bare Ru(0001) versus amorphous SiO2 with 4.1 OH per nm², initial uptake of tetrakis(dimethylamido)titanium after the inhibitor aniline (100 Pa; a layer with a one-molecule gap in each cell wherever it stays), precursor at 10 Pa; transition-state theory on optB88-vdW//r²SCAN+rVV10 (no better than guessing on published processes) (remark: r2SCAN+rVV10 missed its lab check on sticking probabilities; first steps on ideal surfaces, not a film's selectivity; one patch of a glass that a learned potential made; the slab has a lower form; this approach missed its lab check on selectivity; uptake on Ru(0001) may be too high; uptake on SiO2 may be too high); log10 of the ratio of the uptake rate on Ru(0001) to that on SiO₂ at 150 °C: 0.0; log10 of the ratio of the uptake rate on Ru(0001) to that on SiO₂ at 250 °C: 0.0; log10 of the ratio of the uptake rate on Ru(0001) to that on SiO₂ at 350 °C: 0.0